r2SCAN+rVV10 run on a single Co adatom on Mo(110), with half a layer of O in threefold hollows (2×1), including any reaction with the surface (remark: this method missed its lab check; it reacts with the surface, and a lower structure may well be missing) finished: binding energy against the free atom (positive if bound) = 3.40 eV